DFT results

polar Pca2₁ phase of HfO2 with 3.12 cat.% Sc and 3.12 cat.% P, stress-free, Hf30ScPO64 SQS supercell, one configuration | r²SCAN+rVV10 | average Born effective charge of Sc: 3.99 e | average Born effective charge of Hf: 5.19 e | average Born effective charge of P: 4.14 e | average Born effective charge of O: -2.56 e